Computed values

Calculations on Hf on Ga's site next to Zn on Ga's site in β-Ga2O3 (C2/m) (charge +1, spin 1/2, on the Ga site with 4 O at a mean 1.84 Å and the Ga site with 6 O at a mean 2.00 Å, about C1 symmetry, nucleus: Zn with 4 O at 1.90 to 1.98 Å, part of the defect, 1.98 Å from the atom with the most spin) with HSE06 yield a CQ(⁶⁷Zn) of 21.3 MHz, a quadrupolar asymmetry parameter ηQ of 0.57, a Voronoi spin population of the atom of 0.003 electrons, an atomic s spin population ρs (PAW sphere) of -0.003 electrons, an atomic p spin population ρp (PAW sphere) of -0.005 electrons and a d-projected spin magnetization within the atom's PAW sphere of 0.010 electrons.